Q: What does DD-PBE0 give for an interstitial N2 molecule in a-InGaZnO of composition In:Ga:Zn = 1:2:1 (at a site beside a void where it rests at charge 0 as an N2 molecule, with N bonded to no metal, and N bonded to no metal, Fermi level at the conduction band minimum, against N2 gas) (remark: a learned potential made the glass; not checked against measurements; without dispersion; one site in one model)?
A: The formation energy (charge 0) is 0.82 eV.

Q: What does rev-vdW-DF2 give for CHC(C)NCHC adsorbed on Ni(111) (remark: this method missed its lab check)?
A: The formation energy (against CH4(g), NH3(g) and H2(g)) is 7.51 eV.

Q: What does optB88-vdW//rev-vdW-DF2 give for star-C4 adsorbed on Rh(111) (star-C4: three bare carbon atoms around a fourth) (remark: the same calculation in rev-vdW-DF2 missed its lab check)?
A: The formation energy (against CH4(g) and H2(g)) is 7.41 eV.

Task: estimate the HSE06 (relaxed in HSE06) result for F on O's site in amorphous InGaZnO4 of low density (5.24 g/cm³) (at an O site originally bonded to Ga at 1.81 Å, Ga at 1.85 Å, Zn at 2.01 Å, Fermi level at the conduction band minimum, against ½F2 and ½O2) (remark: a learned potential made the glass; not checked against measurements; one site in one model; may include the glass's own relaxation).
Answer: formation energy (charge +1) -0.21 eV

Q: What does HISS give for interstitial F in amorphous In-Ga-Zn oxide (In:Ga:Zn = 2:1:3) (at a site where it rests at charge -1 as a fluoride ion, with F bonded to Zn at 2.02 Å, In at 2.14 Å, Zn at 2.40 Å, Fermi level at the conduction band minimum, against ½F2) (remark: a learned potential made the glass; not checked against measurements; one site in one model)?
A: The formation energy (charge -1) is -3.87 eV.

Task: estimate the rev-vdW-DF2 result for CH3C(CH)CH2 on the (110) surface of tungsten (remark: this method missed its lab check).
Answer: formation energy (against CH4(g) and H2(g)) 1.66 eV

Task: estimate the r²SCAN+rVV10//rev-vdW-DF2 result for CH2C(C)CH on the (10-15) surface of ruthenium (remark: the same calculation in rev-vdW-DF2 missed its lab check).
Answer: formation energy (against CH4(g) and H2(g)) 3.69 eV

Q: What does r2SCAN meta-GGA give for amorphous indium gallium zinc oxide (In:Ga:Zn = 1:4:1 in atomic ratio) with interstitial fluorine (at a site where it rests at charge -1 as a fluoride ion, with F bonded to Ga at 1.99 Å, Zn at 2.08 Å, Ga at 2.29 Å, Fermi level at the conduction band minimum, against ½F2) (remark: a learned potential made the glass; not checked against measurements; one site in one model)?
A: The formation energy (charge -1) is -3.78 eV.

Q: What does DD-PBE0 give for an interstitial N2 molecule in amorphous In-Ga-Zn oxide (In:Ga:Zn = 3:1:2) (at a site beside a void where it rests at charge 0 as an N2 molecule, with N bonded to no metal, and N bonded to no metal, Fermi level at the conduction band minimum, against N2 gas) (remark: a learned potential made the glass; not checked against measurements; without dispersion; one site in one model)?
A: The formation energy (charge 0) is 0.89 eV.

Q: What does RPBE//rev-vdW-DF2 give for CH3CH2CH2 adsorbed on Mo/N-terminated β-Mo2N(001) (remark: the same calculation in rev-vdW-DF2 missed its lab check)?
A: The formation energy (against CH4(g) and H2(g)) is 2.35 eV.

Q: What does optB88-vdW//rev-vdW-DF2 give for PH adsorbed on Ni/Si-terminated NiSi(010) (axes b < a < c) (remark: the same calculation in rev-vdW-DF2 missed its lab check)?
A: The formation energy (against PH3(g) and H2(g)) is -1.34 eV.

Q: What does HSE06 (relaxed in HSE06) give for F on O's site in amorphous In-Zn oxide (In:Zn = 5:1) (at an O site originally bonded to Zn at 1.86 Å, Zn at 1.98 Å, In at 2.04 Å, Fermi level at the conduction band minimum, against ½F2 and ½O2) (remark: a learned potential made the glass; not checked against measurements; one site in one model)?
A: The formation energy (charge +1) is -1.66 eV.

Task: estimate the HISS result for interstitial hydrogen near the interface between amorphous HfO2 and the underlying amorphous InGaZnO4 (6.8 Å into the amorphous InGaZnO4 from interface 1, bonded to 1 O at charge +1, bonded to 1 O at charge -1, Fermi level at the VBM of amorphous InGaZnO4, against H2 molecules) (remark: one site in one model; not checked against measurements).
Answer: formation energy (charge +1) -3.94 eV

Q: What does DD-PBE0 give for chlorine substituting for oxygen in amorphous indium gallium oxide with In:Ga = 3:1 (at an O site originally bonded to In at 2.06 Å, In at 2.07 Å, In at 2.10 Å, Fermi level at the conduction band minimum, against ½Cl2 and ½O2) (remark: a learned potential made the glass; not checked against measurements; one site in one model)?
A: The formation energy (charge +1) is 1.67 eV.

Q: What does DD-PBE0 give for interstitial O in non-crystalline In-Ga oxide of metal ratio In:Ga = 1:5 (at a site where it rests at charge 0 as a peroxide ion, with O bonded to Ga at 2.00 Å, Ga at 2.02 Å, and O bonded to Ga at 1.86 Å, In at 2.52 Å, Fermi level at the conduction band minimum, against ½O2) (remark: a learned potential made the glass; not checked against measurements, and a related check on crystals missed; one site in one model)?
A: The formation energy (charge 0) is 0.93 eV and the formation energy (charge -2) is -2.43 eV.

Task: estimate the optB88-vdW//rev-vdW-DF2 result for COOH adsorbed on Mo(110) with an O precoverage of 10.7 nm⁻² (1.12 nm² cell) (remark: the same calculation in rev-vdW-DF2 missed its lab check on clean surfaces; the layer has a lower arrangement that the search missed).
Answer: formation energy (against H2O(g), CH4(g) and H2(g)) 0.64 eV and change in adsorption energy from the clean surface (positive if weaker) 0.13 eV